Computed values

MgSc4Ag5 in P4/mmm, Hf substituting for Sc (site 2 of 2), 1 in 16 by BEEF-vdW (remark: doubtful: it includes the strain energy of another functional's geometry) -> substitutional energy 0.87 eV
UOTe in P4/nmm, S substituting for O, 1 in 8 by r2SCAN (remark: doubtful: it includes the strain energy of another functional's geometry) -> substitutional energy 3.17 eV
Ga1 Mn2 Ta1 in P4/mmm, vanadium substitutional on Ta, 1 out of 8 by MACE-MPA-0 (machine-learned potential) (remark: doubtful: it relaxed to a cell whose proportions differ from the given one's by over 8%) -> substitutional energy 0.22 eV
Mn3 Nb2 Rh1 in P63/mmc, Ru substitutional on Rh, 1 out of 6 by PBEsol -> substitutional energy 0.35 eV
ordered Ta0.5Nb1.5O5 in P1, S substitutional on O (site 2 of 10), 1 out of 20 by r2SCAN -> substitutional energy 3.90 eV
Mo3 S3 Se2 Te1 in P3m1, Sb substitutional on Te, 1 out of 4 by r²SCAN+D3(BJ) -> substitutional energy 0.90 eV
ordered Cd0.25Hg0.75Se in Pmn21, I substitutional on Se (site 1 of 3), 1 out of 16 by rSCAN (remark: doubtful: it includes the strain energy of another functional's geometry) -> substitutional energy 0.25 eV
Mo8 Ta3 in C2/m, Hf substitutional on Ta (site 2 of 2), 1 out of 9 by PBEsol -> substitutional energy 0.20 eV
ordered ZnS0.2Se0.8 in I-4, Te substitutional on Se, 1 out of 16 by HSE06 (remark: doubtful: it includes the strain energy of another functional's geometry) -> substitutional energy 0.70 eV
Co7 Ta1 in Fm-3m, Hf substitutional on Ta, 1 out of 4 by SevenNet-l3i5 (machine-learned potential) -> substitutional energy -0.09 eV
Cl6 Cs2 Pb1 Pd1 in Fm-3m, Pt substitutional on Pd, 1 out of 4 by r2SCAN -> substitutional energy 0.84 eV
Co1 Fe1 Ge2 Sc1 in I-4m2, Zn substitutional on Fe, 1 out of 5 by BEEF-vdW (remark: doubtful: it includes the strain energy of another functional's geometry) -> substitutional energy 0.56 eV
Ru1 Si2 V5 in P-4m2, Al substitutional on Si, 1 out of 8 by MS1 (remark: doubtful: it includes the strain energy of another functional's geometry) -> substitutional energy 0.84 eV
SiSn in F-43m, Sb substituting for Sn, 1 in 16 by HSE06 (remark: doubtful: it includes the strain energy of another functional's geometry) -> substitutional energy 1.09 eV
Al5 W1 in P6322, Ta substitutional on W, 1 out of 6 by TPSS (remark: doubtful: it includes the strain energy of another functional's geometry) -> substitutional energy -0.27 eV
Au1 Ca2 Ge4 Pt3 in C222, In substitutional on Ge (site 1 of 3), 1 out of 12 by PET-MAD-S 1.6 (machine-learned potential) -> substitutional energy 0.09 eV
Ni7 Ti1 in Fm-3m, Hf substitutional on Ti, 1 out of 4 by r²SCAN+rVV10 (remark: doubtful: it includes the strain energy of another functional's geometry) -> substitutional energy 0.22 eV
Y6MoO12 in R-3, Ti substituting for Y, 1 in 12 by PBEsol -> substitutional energy 1.49 eV
Ni5 Sb2 in P-1, Bi substitutional on Sb (10-fold site), 1 out of 8 by r2SCAN -> substitutional energy 1.15 eV
Al2 Mo5 Ti1 in R-3m, Zn substitutional on Al, 1 out of 8 by PET-OMat-S (machine-learned potential) -> substitutional energy 1.02 eV
ordered Ba0.25Ca0.75Al2 in P3m1, Sc substitutional on Ca (next to 12 Al, 3 Ba and 1 Ca), 1 out of 9 by vdW-DF-cx (remark: doubtful: it includes the strain energy of another functional's geometry) -> substitutional energy 0.25 eV
Ba2 O4 V1 in P21/c, Se substitutional on O (site 3 of 4), 1 out of 16 by HSE06 (remark: doubtful: it includes the strain energy of another functional's geometry) -> substitutional energy 2.82 eV
La6 P2 Se3 Sn1 in P-1, Te substitutional on Se (site 1 of 2), 1 out of 9 by PBEsol -> substitutional energy 1.06 eV
Ba3 Mn1 O9 Sn2 in P-3m1, Nb substitutional on Sn, 1 out of 4 by HSE06 (remark: doubtful: it includes the strain energy of another functional's geometry) -> substitutional energy -4.91 eV